Ba₂Pt₄InSn₃ in P4̄m2 was studied in r2SCAN, where its absorption cross section per unit volume of a small sphere in water from 400 to 700 nm equals 28 μm²/μm³ and its absorption cross section per unit volume of a small sphere in water from 700 to 1350 nm equals 5.7 μm²/μm³.

Within HSE06, Rb2ErInI6 in R-3 (remark: 4f levels left out) is found to have a theoretical band gap of 3.23 eV.

Within r2SCAN, Sr₂Pt₄CuGe₃ in P4̄m2 is found to have a principal EFG component V_zz at the Sr site of 0.77 ×10²¹ V/m², an EFG asymmetry parameter η at the Sr site of 0.85, a Sr quadrupolar coupling magnitude of 5.71 MHz, a position of the highest-frequency peak in the strontium NQR spectrum of 0.893 MHz, a principal EFG component V_zz at the Cu site of 0.97 ×10²¹ V/m² and an EFG asymmetry parameter η at the Cu site of 0.00.

Within HSE06, anti-CdI2-type dititanium monoxide is found to have a theoretical band gap of 0.00 eV.

Within r²SCAN+U, Tl₂GaCrF₆ in Pmmn is found to have a theoretical minimum direct band gap of 3.00 eV and a theoretical E_gap with SO coupling of 2.69 eV.

Within r2SCAN, Sr₂Ir₃Ge in R3̄m is found to have a theoretical E_gap with SO coupling of 0.00 eV.

Within r2SCAN, NiRh₄Zn₂Sn in P4/mmm is found to have an interband contribution to ε_2 at 0.5 eV of 34, an interband contribution to ε_2 at 0.75 eV of 40, an interband contribution to ε_2 at 1 eV of 40, an interband contribution to ε_2 at 1.25 eV of 34, an interband contribution to ε_2 at 1.5 eV of 29 and an interband contribution to ε_2 at 2 eV of 24.

cubic perovskite lanthanum gallium oxide was studied in r2SCAN, where its average QTAIM atomic volume of La equals 17.6 Å³, its average QTAIM atomic volume of Ga equals 6.3 Å³ and its average QTAIM atomic volume of O equals 11.5 Å³.

cubic barium dichloride in Fm3̄m was studied in r²SCAN+rVV10, where its mean net atomic charge of Ba from Bader analysis equals 1.63 e and its mean net atomic charge of Cl from Bader analysis equals -0.81 e.

Within r²SCAN+rVV10, CsRbNaCl₃ in P2₁/m is found to have a Na–Cl nearest-neighbor distance of 2.71 Å, a Rb–Cl nearest-neighbor distance of 3.24 Å and a Cs–Cl nearest-neighbor distance of 3.44 Å.

Within r2SCAN, V₁₂IrGa₃ in Pmmm is found to have a V 3d electron count per atom (filled states) of 4.0, an occupied V 3d band center relative to the Fermi level of -1.57 eV, an Ir 5d electron count per atom (filled states) of 7.8, an occupied Ir 5d band center relative to the Fermi level of -4.07 eV, a Ga 4s electron count per atom (filled states) of 1.2 and an occupied Ga 4s band center relative to the Fermi level of -7.32 eV.

Within HSE06, Li₅CrCl₈ in Cmmm is found to have a theoretical minimum direct band gap of 4.34 eV.

Hf₆Ir₇Al₁₆ in Fm3̄m was studied in r2SCAN, where its Ir–Al nearest-neighbor distance equals 2.50 Å and its Hf–Al nearest-neighbor distance equals 2.83 Å.

FrTi₃F₉ in C2/m was studied in r²SCAN+U, where its Ti 3d electron count per atom (filled states) equals 2.1, its occupied Ti 3d band center relative to the Fermi level equals -3.82 eV, its F 2p electron count per atom (filled states) equals 5.6 and its occupied F 2p band center relative to the Fermi level equals -7.40 eV.

Within r2SCAN, Rb₂KReO₄ in I4̄ is found to have a valence-band separation E_v1 − E_v2 of 1.64 eV.

Within r2SCAN, Ti2PdPtCu2Ga2 in P-4m2 is found to have a Cu 3d electron count per atom (filled states) of 9.7, an occupied Cu 3d band center relative to the Fermi level of -3.35 eV, a Ga 4s electron count per atom (filled states) of 1.2, an occupied Ga 4s band center relative to the Fermi level of -7.46 eV, a Ga 4p electron count per atom (filled states) of 2.8 and an occupied Ga 4p band center relative to the Fermi level of -3.60 eV.